Q: What does DFT (PBEsol) give for the band of the antisymmetric C-H stretch of CH2 bonded to C and N (mixed with the antisymmetric C-H stretch of CH3 bonded to N; the higher in wavenumber of 2 such; one mode per cell) at the reacting site after the step O-H* + Hf(NEtMe)4 → O-Hf(NEtMe)3* + HNEtMe on Si(100)-(2×1) surface made up of H–Si–Si–OH dimers with all OH groups on one side of the row (1.2 nm² cell) (remark: not checked against measurements; the product may have lower forms)?
A: The infrared intensity (per cell, field normal to the surface) is 0.0 km/mol.

Q: What does DFT (PBEsol) give for the band of the scissor of NH2 bonded to Al (4 modes per cell) at the reacting site after the step N-H* + HfCl4 → N-HfCl3* + HCl on AlN(10-10), with one NH2 on each top Al and one H on each top N (0.9 nm² cell) (remark: not checked against measurements; the product may have lower forms)?
A: The infrared intensity (per cell, field normal to the surface) is 31 km/mol.

Q: What does DFT (PBEsol) give for the band of the rock of NH2 bonded to Si (mixed with the Si-N stretch of NH2 bonded to Si; motion of the slab's own bonds; the higher in wavenumber of 2 such; 6 modes per cell) at the reacting site after the step N-MoF5* + NH3 → N-MoF4(NH2)* + HF (earlier: MoF6 binds at N-H and loses F as HF; one surface proton had also moved) on β-Si3N4(0001) with 6.0 NH2 and 6.0 NH per nm² (1.5 nm² cell) (remark: not checked against measurements; the product may have lower forms; less sure, as it couples to atoms that were held; rough, from few k-points)?
A: The infrared intensity (per cell, summed over both in-plane directions) is 660 km/mol.

Task: estimate the DFT (PBEsol) result for the band of the bend of CH bonded to two C and Hf (mixed with the C-C stretch of CH bonded to two C and Hf; the 4th highest in wavenumber of 6 such; 2 modes per cell) at the reacting site after the step O-Hf(C5H5)(NMe2)2* → O-HfH(C5H5)(NMe2)* + MeN=CH2 (earlier: HfCp(NMe2)3 binds at O-H and loses NMe2 as HNMe2) on low-cristobalite SiO$_2$(101) (single-silanol coverage: 4.9 nm⁻²) (1.6 nm² cell) (remark: not checked against measurements; the product may have lower forms).
Answer: infrared intensity (per cell, field normal to the surface) 1.1 km/mol

Q: What does DFT (PBEsol) give for the band of the Mo-F stretch of F bonded to Mo (mixed with the bend of OH bonded to two Al; the lower in wavenumber of 2 such; one mode per cell) at the reacting site before the step O-H* + O-MoF5* → (O)2MoF4* + HF (earlier: MoF6 binds at O-H and loses F as HF) on hydroxylated α-Al$_2$O$_3$(0001) with a bridging OH density of 15.3 nm⁻² (1.4 nm² cell) (remark: not checked against measurements; less sure, as it couples to atoms that were held; rough, from few k-points)?
A: The infrared intensity (per cell, summed over both in-plane directions) is 58 km/mol.

Q: What does DFT (PBEsol) give for the band of the antisymmetric Si-H stretch of SiH3 bonded to Si (one mode per cell) at the reacting site after the step Si2H6(g) → Si2H5* + H* (at neighbouring atoms of two dimers in one row (bare Ge and bare Ge)) on clean Ge(001)-(2×1) surface (2.6 nm² cell) (remark: not checked against measurements; the product may have lower forms; rough, from few k-points)?
A: The infrared intensity (per cell, summed over both in-plane directions) is 19 km/mol.

Q: What does rev-vdW-DF2 give for the band of the O-C stretch of CH3 bonded to O (mixed with the rock of CH3 bonded to O; the higher in wavenumber of 2 such; one mode per cell) at the reacting site after the step O-H* + Hf(OMe)4 → O-Hf(OMe)3* + MeOH on hydroxylated monoclinic HfO2(-111), with 2.3 terminal OH and 2.3 bridging OH per nm² (1.3 nm² cell) (remark: not checked against measurements; the product may have lower forms)?
A: The infrared intensity (per cell, field normal to the surface) is 300 km/mol.